Computed values

hydroxylated m-HfO$_2$($\bar{1}$11) slab with 2.3 singly coordinated and 2.3 bridge-bonded OH groups per nm² of surface, Cl atom (in Cl3Si; bonded to Si, and to Hf of the surface; one of 2 alike) of reacted SiCl4 (split into Cl3Si (on Hf and O) and Cl (on Hf)), adsorbed at an areal density of 0.76/nm² | PBEsol ΔSCF on r2SCAN+rVV10 geometries (remark: not checked against measurements; other products may be lower) | Cl 2p3/2 XPS chemical shift referenced to the Cl atom bonded to Si in the free SiCl$_4$ molecule: -1.97 eV
F-terminated Si(100)-(2×1) (one F per dimer atom), etch step (*Si)2(*SiF)SiF + HF(g) → (*Si)2SiF2 + *SiHF (HF breaking the Si-Si dimer bond; doped with As; As in place of a subsurface Si, two bonds from the site), lateral cell size: 1.18 nm² | r2SCAN+rVV10 (remark: not checked against measurements; a state is metallic, and so sensitive to the k-mesh) | E$_{ads}$ of the reactant (negative if bound): -0.43 eV
gas-phase ion-pair formation e⁻ + Si(OH)(OtBu)2 → Si(OH)(OtBu)⁺ + OtBu⁻ + e⁻ | r2SCAN-D4//ωB97X-D3(BJ) (remark: not checked against measurements) | thermodynamic threshold energy at 0 K: 9.42 eV
one W atom on free-standing monolayer h-BN with a single N vacancy, where it lands from above | r2SCAN+rVV10 (remark: this method missed its lab check) | out-of-plane position relative to the sheet centre plane: 1.74 Å
methylated amorphous SiO2 (a model of SiOCH), with 2.8 Si-CH3 and 1.4 OH per nm², 1-hexyne adsorbed, 1.45 nm² cell, gas at 10 Pa | transition-state theory on r2SCAN+rVV10 (remark: not checked against measurements; one patch of a glass that a learned potential made; the slab may have a lower form) | log10 θ$_{eq}$ of the intact molecule at 250 °C, neglecting reactions: -6.4
ZnF2(110) with one added ZnF2 unit, reaction Zn(acac)2* → Zn(acac)2(g) at the added Zn atom (originally bonded to 5 F), 1.65 nm² cell | RPBE//r2SCAN+rVV10 (remark: not checked against measurements) | etch product desorption energy: -0.40 eV
GaN (P63mc), cleavage on the (11-20) plane, wurtzite structure, cut between atomic planes 1.59 Å apart, with Ga and N outermost on both sides | DFT-r2SCAN | traction at a rigid opening displacement of 1.05 Å: 25.0 GPa | traction at a rigid opening displacement of 1.4 Å: 15.3 GPa | traction at a rigid opening displacement of 1.9 Å: 6.82 GPa | traction at a rigid opening displacement of 2.6 Å: 2.35 GPa | traction at a rigid opening displacement of 3.6 Å: 0.58 GPa
neutral Ti atom interacting with a neutral Au atom in vacuum, head-on impact, CM-frame energies, lowest electronic state obtained | scalar-relativistic r2SCAN (remark: not checked against measurements) | turning-point distance for a collision energy of 300 eV: 0.864 Å | turning-point distance for a collision energy of 1000 eV: 0.641 Å | turning-point distance for a collision energy of 3000 eV: 0.4569 Å
clean (110) surface of tungsten, reaction MoO2Cl2 → MoOCl2* + O* at a full inhibitor layer of pyridine (bound by pyridine → C5H4N* + ½ H2; 4.7 per nm²), less one molecule per cell,, at a gas pressure of 10 Pa, in a 1.48 nm² simulation cell | transition-state theory on optB88-vdW//r2SCAN+rVV10 (remark: not checked against measurements; from a constrained structure, not a true saddle; its electronic state is in doubt; the inhibitors move aside, over an unknown barrier; the rate leaves out the wait in a deeper state, so may be far too fast; the top may be a constrained point on the way into the layer; with estimated vibrations) | log10(net TOF / s⁻¹) at 250 °C, without competing reactions: 4.2 | log10(net TOF / s⁻¹) at 400 °C, without competing reactions: 4.2 | log10(net TOF / s⁻¹) at 550 °C, without competing reactions: 4.1
charge-compensated Ga-doped tetragonal Hf$_{0.5}$Zr$_{0.5}$O$_2$ (P42/nmc) with Ga on 12.5% of cation sites and vacancies on 3.12% of O sites, epitaxially strained to the (111) plane of the polar phase at 0% biaxial strain, in its own lowest-energy orientation, single Hf$_{14}$Zr$_{14}$Ga$_4$O$_{62}$ SQS | DFT-r2SCAN (remark: not checked against measurements; the tetragonal cell is distorted, and is tetragonal only on average) | average high-frequency dielectric constant ε$_∞$: 4.74
clean (111) surface of copper, reaction CoCp2 → Co(C5H5)* + C5H5* (CoCp2 = bis(cyclopentadienyl)cobalt) at a full inhibitor layer of butanethiol (bound by BuSH → C4H9S* + ½ H2; 6.1 per nm²), 1.48 nm² periodic slab model | r2SCAN+rVV10 (remark: not checked against measurements; a surface atom is drawn up, over an unknown barrier; from a constrained structure, not a true saddle) | TS energy relative to separated reactants: 3.12 eV | ΔE‡ (from the adsorbed state): 3.45 eV | ΔE$_{TS}$, inhibited minus uninhibited surface, each at its best site: 2.97 eV
Cl-covered Si(001)-2×1, reaction PH3(g) + Cl* → PH2* + HCl(g) (exchange with a surface group; the two bonds swap partners) at a surface Ge atom next to Si, 2.36 nm² cell | ωB97M-V//r2SCAN+rVV10 (remark: not checked against measurements; includes a rearrangement after desorption) | energy required to desorb the gaseous product: -0.24 eV
reaction Ru(EtCp)2* → Ru(cyclo[C(CHCH3)CHCHCHCH])(EtCp)* + H* on Ru(0001) precovered with 0.6 (EtCp) per nm², periodic surface cell of 1.59 square nanometres | optB88-vdW//rev-vdW-DF2 (remark: the same calculation in rev-vdW-DF2 missed its lab check on clean surfaces' barriers) | intrinsic activation energy of the surface step, from the adsorbed reactant: 0.62 eV | difference in gas-referenced transition-state energy between the covered and clean surfaces (covered − clean): 0.20 eV
amorphous In-Ga-Zn-O (In:Ga:Zn = 2:1:1), O atom (bonded to 2 In, 1 Ga and 1 Zn; 3.28 Å from the defect) at an O vacancy (charge +2; the missing O was bonded to 2 In, 1 Ga and 1 Zn; nearest metals Zn at 2.2 Å, Ga at 2.4 Å, In at 2.4 Å, In at 2.6 Å and Zn at 3.5 Å) | HSE06 on r2SCAN geometries (remark: such values missed their lab check; a learned potential made the glass) | oxygen-17 quadrupolar coupling C_Q: 4.37 MHz
Cu_Si defect 0.6 Å beneath the Co/Si-terminated (100) surface of CoSi | rev-vdW-DF2 | height of the copper atom over the uppermost atoms of the pristine surface: -0.63 Å | off-center displacement of Cu: 0.04 Å | distance from the copper atom to its nearest cobalt neighbor: 2.38 Å | distance from the copper atom to its nearest silicon neighbor: 2.58 Å | Cu Bader charge: 0.02 e | largest atomic displacement in the host lattice: 0.15 Å
a vacancy of Zr in free-standing monolayer 1T-ZrS2 | r2SCAN+rVV10 (remark: depends on the cell's size; not checked against measurements) | ΔH$_f$ for q = 0 with hcp Zr as the reservoir: 7.70 eV | E^f(q = 0) at the Zr-rich limit: 7.70 eV | E^f(q = 0) at the S-rich limit: 2.51 eV
V_Si near SiO$_2$/4H-SiC on the polar (0001) and (000-1) faces, 0.7 Å into the 4H-SiC from interface 1, the Si face, (0001), of 4H-SiC against SiO2, at a site bonded to 3 C + 1 O | DFT-HSE06 (remark: one site in one model; one charge is only metastable; not converged with the cell's size; this method missed its lab check) | defect level (-3/-4) above E$_V$ of 4H-SiC: 3.45 eV | depth of the -3/-4 charge transition level below the conduction band edge of 4H-SiC: -0.32 eV | (-3/-4) charge transition level above the VBM of amorphous SiO$_2$: 5.63 eV | energy from the -3/-4 transition level up to the amorphous SiO$_2$ CBM: 1.84 eV
low-density a-InGaZnO$_4$ (ρ = 5.24 g/cm³), O atom (of those within 4 Å) whose 1s level changes most at an O vacancy (charge +2) | r2SCAN ΔSCF (remark: not checked against measurements; a learned potential made the glass; some sites aren't minima in HSE06; most sites include a lasting rearrangement of the glass) | 1-standard-deviation spread of the O 1s XPS chemical shift over 32 sites: 0.56 eV
amorphous In-Ga-Zn-O (In:Ga:Zn = 3:1:1), O atom (bonded to 1 In, 1 Ga and 1 Zn; 3.88 Å from the defect) at an O vacancy (charge +2; the missing O was bonded to 2 In and 2 Zn; nearest metals Zn at 2.2 Å, Zn at 2.7 Å, In at 2.9 Å, Ga at 3.1 Å and Ga at 3.1 Å) | HSE06 on r2SCAN geometries (remark: such values missed their lab check; a learned potential made the glass; the sign means little, as η is near 1) | oxygen-17 quadrupolar coupling C_Q: -3.65 MHz
one Mn atom on free-standing monolayer 1H-WS2 with two neighbouring S vacancies in the upper face | r2SCAN+rVV10 (remark: this method missed its lab check) | E$_b$ at the lowest-energy site, relative to the free atom (positive = bound): 3.25 eV | E$_{TS}$ (through-sheet penetration, free atom = 0): 0.86 eV | most favourable site energy per Mn atom relative to bulk Mn: 0.21 eV | energy relative to bulk Mn at the transition state for passing through: 4.32 eV | ΔE at the most stable site, relative to an adatom on the defect-free sheet: -2.62 eV | energy at the top of the pass-through path measured from the adatom state on the pristine monolayer: 1.49 eV
w-GaN:Lu with Lu at 8.33% of cation sites, zero pressure, single Ga$_{44}$Lu$_4$N$_{48}$ SQS realization, lowest switching path found with all atoms free to move independently, 48 f.u. | DFT (LDA) (remark: not checked against measurements) | polarization switching barrier: 105.7 meV per formula unit
AuAl$_2$ (No. 225), point defect H$_{\mathrm{i}}$, additional low-energy H_i geometry, neighbors Au ×1 and Al ×2, nearest perfect-crystal Al site 1.56 Å away | RPBE on rescaled r2SCAN geometries (remark: not checked against measurements) | energy relative to the most stable r2SCAN site (H with 1 Au and 2 Al neighbors) excluding zero-point energy: 0.00 eV
bare anatase TiO$_2$(101), ligand transfer O* + NbF5 → O-NbF4* + F*, which hands F to a top Ti atom (originally bonded to 5 O), in-plane supercell area: 1.55 nm2 | transition-state theory on RPBE//r2SCAN+rVV10 (remark: not checked against measurements; a higher saddle may lie on the way) | log10(k/s⁻¹) from the adsorbed state at 150 °C: 7.9 | log10(k/s⁻¹) from the adsorbed state at 250 °C: 8.8 | log10(k/s⁻¹) from the adsorbed state at 350 °C: 9.4
bare TiN(100), reaction [C2H3O2]* + Ru(chd)(CO)3 → [C2H3O2]Ru(chd)(CO)2* + CO (Ru(chd)(CO)3 = tricarbonyl(1,3-cyclohexadiene)ruthenium) at a full inhibitor layer of acetic acid (bound by AcOH → C2H3O2* + ½ H2; 5.6 per nm²), 1.78 nm² cell | rev-vdW-DF2//r2SCAN+rVV10 (remark: not checked against measurements; from a constrained structure, not a true saddle; its electronic state is in doubt) | ΔE‡ (from the adsorbed state): 4.28 eV
bare (0001)-oriented α-Al$_2$O$_3$ substrate, ordered monolayer of the phosphonic acid C12H27O3P (R-PO(OH)2 → RPO3H* + H*, R = dodecyl, H* on a surface anion), 2-molecule cell, 3.41 molecules/nm² | r2SCAN+rVV10 on rev-vdW-DF2 geometries (remark: this kind of calculation missed its lab check; such changes were mostly too negative; protons moved, so the layer isn't quite the equation's product; includes a rearrangement of the surface) | WF shift vs. uncoated substrate (flat-band vacuum-level step): -0.55 eV
amorphous Ta$_2$O$_5$ with 4.7 OH/nm², reaction [C5H13O2Si]* + Ru(tmm)(CO)3 → [C5H13O2Si]Ru(tmm)(CO)2* + CO (Ru(tmm)(CO)3 = tricarbonyl(trimethylenemethane)ruthenium) at a full inhibitor layer of trimethoxy(propyl)silane (bound by Si(nPr)(OMe)3 + H* → SiC5H13O2* + CH4O; 1.6 per nm²), less one molecule per cell,, at a gas pressure of 10 Pa, in a 1.27 nm² simulation cell | transition-state theory on rev-vdW-DF2//r2SCAN+rVV10 (remark: not checked against measurements; an unconfirmed saddle; one patch of a glass that a learned potential made; the slab has a lower form; with estimated vibrations) | log10 of the surface reaction rate constant relative to the adsorbed state, k in s⁻¹, T = 250 °C: -5.6
CCHC adsorbed on Ni(111) | rev-vdW-DF2 (remark: this method missed its lab check) | formation energy with CH$_4$(g) and H$_2$(g) as reference states: 4.27 eV
dipolar dissociation (DD) channel e⁻ + SbH$_2$Cl → Cl⁻ + [SbH$_2$]⁺ + e⁻ (gas phase) | B2GP-PLYP-D3(BJ)//ωB97X-D3(BJ) (remark: not checked against measurements) | thermodynamic threshold energy at 0 K: 8.27 eV
HF-mediated Si–N bond cleavage in the Si(NH$_2$)F$_2$-N(SiH$_3$)$_2$ cluster model of SiN_x in water, with 3 extra explicit water molecules and 1 M etchant, via an associative route | ωB97M-V/C-PCM//B3LYP-D4 (remark: this method missed its lab check; ωB97M-V's Si-N barriers are far below those from measured etch rates) | Gibbs energy of activation at 25 °C taken as the largest increase from the reactants or any preceding minimum: 42.1 kJ mol⁻¹ | log10 k (Eyring, per bond, k in s⁻¹, 25 °C, 1 M etchant): 5.4
reaction TiCl* + H* → Ti* + HCl* on Si/Ti-terminated C54-TiSi2(131) (axes a < b < c) | r2SCAN+rVV10//rev-vdW-DF2 (remark: the same calculation in rev-vdW-DF2 missed its lab check; freeing the products takes more than this barrier; no saddle, and the path may rise further; a reactant or product has no intact minimum) | maximum energy along the proposed reaction path, relative to the separately adsorbed reactants: 2.14 eV
gas-phase reaction Co(CO)3(NO) → Co(CO)3 + NO | ωB97M(2)//PBE0-D3(BJ) (remark: not checked against measurements; far from the other functionals) | ΔH$_{rxn}$ at 298 K: 322.6 kJ mol⁻¹
TiCl$_4$ adsorbed at the fluorinated ($\bar{1}$11) face of monoclinic ZrO$_2$, 18.0 F per square nanometre, molecularly adsorbed at 0.75 per nm² | r2SCAN+rVV10 (remark: partly dissociated, with a bond stretched by over 18%; the surface is metastable, as it has a lower form; a bond of the surface opens) | shortest bond from adsorbate Cl to surface Zr: 2.48 Å | shortest bond from adsorbate Ti to surface F: 2.06 Å | largest Δr(Ti–Cl) upon adsorption: 0.551 Å